Ga2PSb in No. 8
functional: DFT-LDA
mean distance from the Ga site to its first shell of neighbours: 2.605 Å

NaCoInF6 in No. 150
functional: PBE+U
formation energy: -2.7 eV/atom

CoPtCu6 in P-6m2, -0.75% biaxial strain in the (0001) plane
functional: DFT (PBE)
strain normal to the (0001) plane: 0.574 %

TiB in Pnma
functional: DFT (PBEsol)
formation energy: -0.9 eV/atom
measured: formation enthalpy = -160.25 kJ/mol, or -0.83044 eV/atom (298 K)